Crystal & Symmetry & Case & Functional & A_iso(¹³C) [MHz] & b(¹³C) (where A∥ = a + 2b) [MHz] & Atomic spin population (Voronoi partitioning) [electrons] \\
\hline
C & Fd3̄m & substitutional molybdenum (Mo_C), charge -1, spin 1/2, about D2d symmetry, nucleus: C with 4 C at 1.52 to 1.54 Å, 5.06 Å from the atom with the most spin, mean of 4 alike & DD-PBE0 on HSE06 geometries & 2.87 & 0.15 & 0.001 \\
4H-SiC & P6₃mc & silicon-site palladium (Pd_Si), 4H polytype, charge -1, spin 3/2, on the hexagonal site of Si, about C3v symmetry, nucleus: C with 3 Si at 1.83 to 1.84 Å and 1 Pd at 2.09 Å, 2.09 Å from the atom with the most spin & DD-PBE0 on HSE06 geometries & 15.6 & 7.68 & 0.289 \\